Simulation summary

Crystal	Case	Method	Remark	Result
O-covered TiN(100) at a coverage of 1.4 O atoms/nm², starting from the clean surface	reaction H2O(g) → O(surface) + H2(g), 0.71 nm² surface cell	r2SCAN+rVV10	not checked against measurements; a rebuilt layer, which a real surface needn't reach	avg. reaction energy, zero to current coverage -0.78 eV
hydroxylated rutile SnO2(110), with 4.7 terminal OH and 4.7 bridging OH per nm², after replacing 2.3 OH per nm² by F	reaction OH(surface) + 1/2 F2(g) → F(surface) + 1/2 O2(g) + 1/2 H2(g), 1.29 nm² surface cell	HSE06//r2SCAN+rVV10	not checked against measurements; sensitive to the slab's thickness	avg. reaction energy, zero to current coverage -0.55 eV
clean (2×2) adatom-reconstructed Si(111) surface, with rest atoms, after uptake of 5.2 H atoms/nm²	reaction H(g) → H(surface), 1.53 nm² surface cell	HSE06//r2SCAN+rVV10	r2SCAN+rVV10 missed its lab check on metals; a rebuilt layer, which a real surface needn't reach	avg. reaction energy, zero to current coverage -3.26 eV
rearranged surface-fluorinated wz-ZnO(10-10) slab bearing F, with HF adsorbed at an areal density of 0.7 nm⁻²	reaction HF(g) → HF(surface, split or whole), 1.34 nm² surface cell	r2SCAN+rVV10	not checked against measurements; a rebuilt layer, which a real surface needn't reach	avg. reaction energy, zero to current coverage -1.58 eV
Mo(100) slab, initially bare, with Cl surface coverage of 1.3 atoms per square nanometre	reaction 1/2 Cl2(g) → Cl(surface), 0.79 nm² surface cell	rev-vdW-DF2//r2SCAN+rVV10	r2SCAN+rVV10 missed its lab check; a rebuilt layer, which a real surface needn't reach; r2SCAN+rVV10's magnetism here may be an artefact	avg. reaction energy, zero to current coverage -3.16 eV
Cu(100) slab, initially bare, with Br surface coverage of 3.9 atoms per square nanometre	reaction HBr(g) → Br(surface) + 1/2 H2(g), 1.01 nm² surface cell	r2SCAN+rVV10	this method missed its lab check	avg. reaction energy, zero to current coverage -1.88 eV
F-covered InP(110) at a coverage of 4.1 F atoms/nm², starting from the clean surface	reaction HF(g) → F(surface) + 1/2 H2(g), 1.47 nm² surface cell	r2SCAN+rVV10	this method missed its lab check on metals; a rebuilt layer, which a real surface needn't reach	avg. reaction energy, zero to current coverage -0.69 eV
Al(111) slab, initially bare, with S surface coverage of 14.5 atoms per square nanometre	reaction H2S(g) → S(surface) + H2(g), 0.83 nm² surface cell	rev-vdW-DF2//r2SCAN+rVV10	r2SCAN+rVV10 missed its lab check; a rebuilt layer, which a real surface needn't reach	avg. reaction energy, zero to current coverage -1.82 eV
HF-adsorbed β-Ga₂O₃(010) (rearranged, initially clean, 5.1 molecules/nm²)	reaction HF(g) → HF(surface, split or whole), 1.37 nm² surface cell	HSE06//r2SCAN+rVV10	not checked against measurements; a rebuilt layer, which a real surface needn't reach	avg. reaction energy, zero to current coverage -1.76 eV; mean differential reaction energy over the coverage step from 2.9 per nm² to this coverage -1.43 eV
α-quartz SiO2(0001) with 9.7 geminal silanols per nm², after replacing 6.3 OH per nm² by Cl	reaction OH(surface) + HCl(g) → Cl(surface) + H2O(g), 1.44 nm² cell	r2SCAN+rVV10	not checked against measurements	avg. reaction energy, zero to current coverage 0.48 eV; mean differential reaction energy over the coverage step from 3.5 per nm² to this coverage 0.51 eV
initially clean (100) surface of MgO after 2.8 O per nm² have each been replaced by 2 Cl	reaction O(surface) + Cl2(g) → 2 Cl(surface) + 1/2 O2(g), 1.41 nm² surface cell	rev-vdW-DF2//r2SCAN+rVV10	not checked against measurements; a rebuilt layer, which a real surface needn't reach	avg. reaction energy, zero to current coverage -0.29 eV
initially clean anatase TiO₂(101) after substitution of 3.4 O atoms per nm², each by 2 Cl	reaction O(surface) + 2 HCl(g) → 2 Cl(surface) + H2O(g), 1.16 nm² surface cell	rev-vdW-DF2//r2SCAN+rVV10	not checked against measurements	avg. reaction energy, zero to current coverage -0.78 eV; mean differential reaction energy over the coverage step from 2.6 per nm² to this coverage -0.41 eV
rearranged, initially bare β-Si₃N₄(0001) with 4.0 N/nm² each replaced by 3 Cl	reaction N(surface) + 3/2 Cl2(g) → 3 Cl(surface) + 1/2 N2(g), 1.50 nm² surface cell	r2SCAN+rVV10	not checked against measurements; a rebuilt layer, which a real surface needn't reach; its edge-sharing tetrahedra may be unusually reactive	avg. reaction energy, zero to current coverage -5.69 eV
hydroxylated α-Al2O3(0001), with 15.3 bridging OH per nm², after adsorbing 0.7 HCl per nm²	reaction HCl(g) → HCl(surface, split or whole), 1.37 nm² cell	RPA@PBEsol//r2SCAN+rVV10	not checked against measurements	avg. reaction energy, zero to current coverage -0.74 eV
hydroxylated bixbyite In₂O₃(111) [3.4 bridging OH nm⁻², 0.6 OH nm⁻² → Cl]	reaction OH(surface) + HCl(g) → Cl(surface) + H2O(g), 1.78 nm² surface cell	HSE06//r2SCAN+rVV10	not checked against measurements	avg. reaction energy, zero to current coverage -1.04 eV
(010) surface of NiSi (indexed in Pnma with b as the shortest axis), initially clean, following adsorption of 10.6 chlorine atoms per nm²	reaction Cl(g) → Cl(surface), 1.13 nm² surface cell	r2SCAN+rVV10	not checked against measurements; a rebuilt layer, which a real surface needn't reach; the starting surface has a lower form	avg. reaction energy, zero to current coverage -3.38 eV